formula  case  functional  remark  298 K reaction enthalpy [kJ/mol]  ΔG_rxn (100 °C, 1 bar) [kJ/mol]  ΔG_rxn (200 °C, 1 bar) [kJ/mol]  ΔG_rxn (300 °C, 1 bar) [kJ/mol]  ΔG_rxn (400 °C, 1 bar) [kJ/mol]
gas-phase silylation Pt(CH3)2(cod) + SiH4 → Pt(SiH3)(CH3)(cod) + CH4  cod: 1,5-cyclooctadiene  ωB97M-V//ωB97X-D3(BJ)  not checked against measurements  -96.6  -99.8  -100.3  -100.7  -101.0